Computed values

When AlB7N8 (Imm2, orthorhombic) is calculated with PBE+D3(BJ) (remark: doubtful), the m_h* (harmonic average over directions) is 1.266 m₀.
We ran r²SCAN on a sheet of WMoS2Se2 (-0.8% biaxial strain in its plane) and found that its ionisation energy is 5.61 eV.
We ran GGA-PBEsol on Ti3Ta2Al11 intermetallic (P4mm, tetragonal) (+2.4% uniaxial strain along [100]) and found that its mean atomic volume is 15.8 A^3/atom.
We ran PBE+U on calcium vanadium nickel oxide (Ca5V4NiO15) (P-3m1, trigonal) and found that its calculated E_g sampled on the k-grid (possibly larger than the full-zone gap, set to 0 when less than 0.1 eV) is 0.00 eV.